In6Te3SeS2, sheet
functional: r2SCAN+D3(BJ)
remark: doubtful: it includes the strain energy of another functional's geometry
mixing energy relative to isostructural In₂TeSe and In₂TeS sheets: -1.018 meV atom⁻¹